Calculated properties

BaAgBi in P63/mmc by WC → formation energy per atom -0.68 eV/atom
As4HgMgPb2 in I-4 by GAM → formation energy per atom 0.17 eV/atom
CuLaO2 in P63/mmc by r2SCAN → formation energy per atom -2.55 eV/atom
PtSSi in Pca21 by LDA (remark: doubtful: it includes the strain energy of another functional's geometry) → formation energy per atom -0.88 eV/atom
Ti4PtAl5 in P4/mmm by HSE06 (remark: doubtful: it includes the strain energy of another functional's geometry) → formation energy per atom -0.60 eV/atom
Al7PSb6 in I-4m2 by r2SCAN → formation energy per atom -0.29 eV/atom
AsIn6P2Sb3 in P3m1 by PBEsol → formation energy per atom -0.08 eV/atom
LiH3N3C3Se3Cl in R3m by MACE-MPA-0 (machine-learned potential) (remark: doubtful: it relaxed to a cell whose proportions differ from the given one's by over 8%) → formation energy per atom -0.24 eV/atom
PSb2Te4 in R-3m by rVV10 → formation energy per atom 0.06 eV/atom
Rh2Pt2Cu3 in C2/m by HSE06 → formation energy per atom -0.05 eV/atom
CsRbP2O5 in P1 by WC (remark: doubtful: it includes the strain energy of another functional's geometry) → formation energy per atom -2.17 eV/atom
thallous fluoride in Pbcm by PET-MAD-S 1.6 (machine-learned potential) (remark: doubtful: it includes the strain energy of another functional's geometry) → formation energy per atom -1.91 eV/atom; vs measured: formation enthalpy = -324.7 kJ/mol, or -1.683 eV/atom (298 K)
SrLa2Al2Ge4 in P1, P1 order by PBEsol → formation energy per atom -0.63 eV/atom
C2GeHf2Sn in I-4m2 by HSE06 → formation energy per atom 0.36 eV/atom
Sn8GePb7 in P-4 by PBEsol → formation energy per atom 0.18 eV/atom
AcCuTeO6 in P312 by mBEEF → formation energy per atom -1.92 eV/atom
CNNbV in C2/m by mBEEF (remark: doubtful: it includes the strain energy of another functional's geometry) → formation energy per atom -0.79 eV/atom
Al4InN2P3 in I-4m2 by HSE06 (remark: doubtful: it includes the strain energy of another functional's geometry) → formation energy per atom -0.63 eV/atom
As2B5PSb2 in Imm2 by MS2 → formation energy per atom 0.07 eV/atom
AgBaNaS4Sn in I-4 by PBEsol → formation energy per atom -1.00 eV/atom
Cu2ZnSnSe4 in I-42m by r2SCAN → formation energy per atom -0.47 eV/atom; vs measured: Cu2ZnSnSe4 (I-4): formation enthalpy = -391.91 kJ/mol (298 K, calorimetry from elements)
Hf2S3Se in R3m by r2SCAN (remark: doubtful: it includes the strain energy of another functional's geometry) → formation energy per atom -1.52 eV/atom
N2ScZr in P4/mmm by PET-OMAD-S (machine-learned potential) → formation energy per atom -2.08 eV/atom
PbCdSnTe3 in P3m1 by vdW-DF3-opt2 → formation energy per atom -0.32 eV/atom
trirutile LiNbO6W by HSE06 → formation energy per atom -2.45 eV/atom
Al3Ba2Cd4Mg in P-4m2 by rev-vdW-DF2 (remark: doubtful: it includes the strain energy of another functional's geometry) → formation energy per atom -0.24 eV/atom
Al2GaSb2As in I4mm by rMS-RPBEl → formation energy per atom 0.00 eV/atom
V4GaSi in P4/mmm by PET-MAD-S 1.6 (machine-learned potential) → formation energy per atom -0.34 eV/atom
AsCo5Ti in P4/mmm by r2SCAN (remark: doubtful) → formation energy per atom -0.06 eV/atom
Se2Zr3 in I4/mmm by r2SCAN+D3(BJ) → formation energy per atom -1.25 eV/atom
magnesium tantalate in Cmmm by HSE06 (remark: doubtful: it includes the strain energy of another functional's geometry) → formation energy per atom -2.95 eV/atom
Hg3SeTe2 in C2 by PBEsol → formation energy per atom -0.15 eV/atom